harmonic transition-state theory on RPBE//rev-vdW-DF2 run on CCHC(C)CO* dissociation into CCHCC* and CO* on Ru(10-11) finished: log10(k_1/s⁻¹), forward step, T = 200 °C = 8.5, log10(k_1/s⁻¹), forward step, T = 300 °C = 9.4, log10(k_1/s⁻¹), forward step, T = 400 °C = 10.1, common logarithm of the rate constant of the back reaction in s⁻¹ per site, at 300 °C and unit coverages = 3.0
harmonic transition-state theory on RPBE//rev-vdW-DF2 run on MoO2Cl2(ads) → MoOCl2(ads) + O(ads) on Mo(110) at a Cl precoverage of 5.3 nm⁻², in-plane cell area 1.12 nm² (remark: the layer rearranges into a higher form than its reference, and a lower one may exist; an adsorbed state may be short-lived; it may split as it lands; may be too fast, as any rise to the separated fragments isn't counted) finished: log10(k_1/s⁻¹), forward step, T = 200 °C = 11.5, log10(k_1/s⁻¹), forward step, T = 300 °C = 11.7, log10(k_1/s⁻¹), forward step, T = 400 °C = 11.8